{"formula": "Cl4 H2 Si2", "sg": "P21/c, monoclinic", "xc": "RS-DDH", "calculated lowest direct bandgap [eV]": 7.440}
{"formula": "Al5 As1 N3 P1", "sg": "Imm2, orthorhombic", "case": "(010)-plane biaxial strain: +1%", "xc": "r2SCAN meta-GGA", "unit-cell edge length a [Å]": 3.506, "lattice parameter b [Å]": 3.447, "c lattice constant [Å]": 23.57, "ρ [g/cm^3]": 3.298, "mean distance to the closest neighbouring atom [Å]": 2.072, "shortest bond length from As to its first coordination sphere [Å]": 2.351}
{"formula": "Li2 Na1 Rh3 S6", "sg": "R-3, rhombohedral", "case": "ε_[0001] = +0.8%, uniaxial", "xc": "SevenNet-l3i5 (machine-learned potential)", "cell volume per atom [Å³ per atom]": 17}
{"formula": "F1 Ge1 I3", "sg": "Pnma, orthorhombic", "case": "under 4.5 GPa pressure", "xc": "HSE06+D3(BJ)", "cell volume per atom [Å³ per atom]": 28}
{"formula": "Al1 La1 Pd1", "sg": "C2/m, monoclinic", "xc": "r2SCAN+rVV10", "remark": "doubtful: it includes the strain energy of another functional's geometry", "E_form [eV per atom]": -0.8}
{"formula": "Ag1 Co4 Ni3", "sg": "P3m1, trigonal", "xc": "DFT (PBEsol)", "K0 [GPa]": 210}
{"formula": "Mo1 N1 Ta1", "sg": "P4/nmm, tetragonal", "case": "ε_[001] = -1%, uniaxial", "xc": "r2SCAN meta-GGA", "optical reflectivity at a wavelength of 589 nm [%]": 47.59, "589 nm refractive index": 3.590, "Im(ñ) at 589 nm": 2.516, "193 nm refractive index": 1.681, "Im(ñ) at 193 nm": 2.829}
{"formula": "Hf1 O8 W2", "sg": "P-3m1, trigonal", "xc": "HSEsol", "calculated lowest direct bandgap [eV]": 5.068}
{"formula": "Al4 As4 In3 Sb3", "sg": "R3m, rhombohedral", "xc": "HSE06 hybrid DFT", "calculated band-gap energy [eV]": 0.4}
{"formula": "Cu2ZnPbSe3Te", "sg": "Cm", "xc": "DFT (PBEsol)", "average Pb-site bond length (4 nearest neighbors) [Å]": 2.780}
{"formula": "Ni3 Ru1", "sg": "Pm-3m, cubic", "xc": "LDA (VWN)", "electronic DOS in a window of about ±0.2 eV centered on the Fermi energy [states/eV per atom]": 1.794}
{"formula": "Al1 Au1 B4", "sg": "P6/mmm, hexagonal", "case": "under 3 GPa pressure", "xc": "MN12-L", "electronic DOS in a window of about ±0.2 eV centered on the Fermi energy [states/eV per atom]": 0.130}